Cu2HgSnS4 (space group I-42m) was studied in rSCAN (remark: doubtful: it includes the strain energy of another functional's geometry), where its enthalpy of formation equals -0.40 eV atom⁻¹.

C3 In1 N6 Y1 (space group Cm) was studied in HSE06, where its strong optical absorption onset E_onset at 10 μm⁻¹ equals 4.260 eV, its reflectivity at 589 nm equals 13.81 %, its refractive index at a wavelength of 589 nm equals 2.183, its imaginary part of the refractive index at 589 nm equals 0.000, its refractive index at a wavelength of 193 nm equals 2.474 and its imaginary part of the refractive index at 193 nm equals 0.880.